1. monoclinic Ge$_3$Sb$_2$S$_3$Te$_3$ [Cm]: HSE06 calculated energy gap 0.55 eV
2. (110)-oriented rutile-type IrO$_2$ surface, d$_{slab}$ = 9.5 Å: PBE electron work function 5.80 eV